Task: estimate the r²SCAN+rVV10 result for a surface Ti atom (bonded to 6 O; 1.4 Å below the adsorbate-free surface's top heavy atom) beside intact adsorbed HfI4 on hydroxylated anatase TiO2(001), with 4.7 terminal OH per nm² (coverage 0.78 per nm²) (remark: the real surface's full reconstruction is left out).
Answer: shortest Ti–O bond length 1.77 Å and maximum Ti–O bond length 2.26 Å